Calculated properties

Calculations on ZrTiV2Si8 in C222 with SCAN (remark: doubtful: it includes the strain energy of another functional's geometry) yield an enthalpy of mixing ΔH_mix from the F222 end members TiVSi4 and ZrVSi4 of 4.157 meV per atom.